r²SCAN run on Si2Sn2Sr3 (Immm, #71) finished: Sn 5s electron count per atom (filled states) = 1.5, centroid of the occupied Sn 5s PDOS (E_F = 0) = -7.72 eV, Sn 5p electron count per atom (filled states) = 3.5, centroid of the occupied Sn 5p PDOS (E_F = 0) = -2.58 eV, Si 3p electron count per atom (filled states) = 3.3, centroid of the occupied Si 3p PDOS (E_F = 0) = -3.29 eV
r²SCAN run on In5Ir2La (Immm, #71) finished: La 5d electron count per atom (filled states) = 1.9, centroid of the occupied La 5d PDOS (E_F = 0) = -2.25 eV, La 4f electron count per atom (filled states) = 0.2, centroid of the occupied La 4f PDOS (E_F = 0) = -1.33 eV, Ir 5d electron count per atom (filled states) = 8.2, centroid of the occupied Ir 5d PDOS (E_F = 0) = -2.36 eV
r²SCAN+rVV10 run on Sr4GeSe5 (I4) finished: Ge 4s electron count per atom (filled states) = 1.9, Ge 4s-band center vs. VBM (occupied states) = -6.08 eV, Ge 4p electron count per atom (filled states) = 1.9, Se 4p electron count per atom (filled states) = 5.3, Se 4p-band center vs. VBM (occupied states) = -1.44 eV
r²SCAN run on In2PdRh2ZnZr3 (Amm2, #38) finished: Zn 3d electron count per atom (filled states) = 9.9, centroid of the occupied Zn 3d PDOS (E_F = 0) = -7.17 eV, In 5s electron count per atom (filled states) = 1.1, centroid of the occupied In 5s PDOS (E_F = 0) = -6.17 eV, In 5p electron count per atom (filled states) = 2.4, centroid of the occupied In 5p PDOS (E_F = 0) = -2.78 eV
r²SCAN+rVV10 run on AsLa8S3Se4 (R-3m, #166) finished: La 5d electron count per atom (filled states) = 2.1, La 4f electron count per atom (filled states) = 0.2, centroid of the occupied La 4f PDOS (E_F = 0) = -2.38 eV, As 4s electron count per atom (filled states) = 1.4, centroid of the occupied As 4s PDOS (E_F = 0) = -10.74 eV, As 4p electron count per atom (filled states) = 3.7
r²SCAN+rVV10 run on BaCl4Pt (I-4m2, #119) finished: Ba 5p electron count per atom (filled states) = 6.0, Ba 5p-band center vs. VBM (occupied states) = -11.62 eV, Pt 5d electron count per atom (filled states) = 8.6, Pt 5d-band center vs. VBM (occupied states) = -1.55 eV, Cl 3p electron count per atom (filled states) = 5.5, Cl 3p-band center vs. VBM (occupied states) = -2.76 eV
r²SCAN run on CaHfO6SnSr (F-43m, #216) finished: O 2p electron count per atom (filled states) = 5.1, O 2p-band center vs. VBM (occupied states) = -1.96 eV
r²SCAN+rVV10 run on Zr(H2PO4)(PO4)·2H2O (P21) finished: O 2p electron count per atom (filled states) = 5.0, O 2p-band center vs. VBM (occupied states) = -2.92 eV